First-principles data

Q: What does HSE06@PBE give for wurtzite ZnSe?
A: The calculated widest DOS gap near the Fermi level EF is 2.294 eV and the calculated HOMO-LUMO gap is 2.294 eV.
Measurements on it find a band gap of 2.8 eV (wurtzite).

Q: What does AM05 give for rock salt VC?
A: The density of states within about 0.2 eV of the Fermi energy is 0.550 states/eV per atom and the ⟨vF⟩ is 4.752 10⁵ m/s.